DFT results

| Compound | Case | Method | Remark | Result |
|---|---|---|---|---|
| amorphous phase of In-Ga-Zn-O with 2:3:1 cation stoichiometry | O atom (bonded to 2 In and 1 Ga; 2.53 Å from the defect) at interstitial H (charge +1; as a hydroxyl; nearest metals Ga at 2.4 Å, Ga at 2.5 Å, In at 2.7 Å, Ga at 2.9 Å and Ga at 3.0 Å) | LAK on r2SCAN geometries | such values missed their lab check; a learned potential made the glass | C_Q(¹⁷O) 4.03 MHz |
| indium zinc oxide (amorphous, 1 In per 5 Zn) | O atom (bonded to 2 In and 2 Zn at 1.95 to 2.49 Å), pristine, quenched model 6 | HSE06 on r2SCAN geometries | such values missed their lab check; a learned potential made the glass; the sign means little, as η is near 1 | C_Q(¹⁷O) -2.02 MHz |
| gallium zinc oxide (amorphous, 1 Ga per 1 Zn) | O atom (bonded to 2 Ga and 1 Zn; 3.35 Å from the defect) at interstitial H (charge +1; as a hydroxyl; nearest metals Ga at 2.4 Å, Zn at 2.5 Å, Ga at 2.6 Å, Zn at 3.1 Å and Zn at 3.1 Å) | HSE06 on r2SCAN geometries | such values missed their lab check; a learned potential made the glass; includes a lasting rearrangement of the glass | C_Q(¹⁷O) 4.99 MHz |
| amorphous phase of In-Ga-Zn-O with 2:1:2 cation stoichiometry | O atom (bonded to 1 In and 3 Zn at 1.95 to 2.22 Å), pristine, quenched model 5 | DFT (r2SCAN) | such values missed their lab check; a learned potential made the glass | C_Q(¹⁷O) -1.38 MHz; asymmetry parameter η of the electric field gradient tensor 0.59 |